Calculated properties

r2SCAN+D4 with independent particles and HSE06's gap, where absorption reaches 1 per μm gives Cu2Ga3Se4Br3 (Pm) (gap: HSE06, wavelength: 589, thickness: 500) a photon energy at which the absorption coefficient reaches 1 μm⁻¹ of 1.99 eV.
r2SCAN+rVV10, for the best-conducting or the mean polarisation predicts that Ca2Ir (I4/mcm) (remark: above a zero of ε1 at 1.68 eV that is too damped to count) has an Epl of the lowest plasmon mode (best-conducting or average polarization) of 9.01 eV.
r2SCAN+rVV10 gives rock-salt muriate of potash a net magnetization of 0.00 μB/atom.
DFT-r2SCAN gives sodium tetratitanate (C2/m) (remark: without LO-TO splitting) a highest optical phonon frequency at Γ of 875 cm^-1.
DFT-PBEsol gives Na2Sr2Hg (P4/mmm) (wavelength: 633, thickness: 10) a polarization contrast in reflectance at 633 nm of 1 points.
r2SCAN+rVV10 predicts that KTh2Se6 (Immm) has a ρ_calc of 6.34 g/cm^3, a formation energy with respect to competing phases of -23 meV atom⁻¹, a cohesive energy Ec of 5.01 eV atom⁻¹ and a Fermi-level density of states of 0.08 per eV per atom.
r2SCAN+rVV10 predicts that Rb2SiF6 (Fm-3m) has a net magnetization of 0.00 μB/atom.
DFT (LDA) predicts that Cs2TiMoN4 (F-43m) has a theoretical direct gap Eg^dir of 1.30 eV.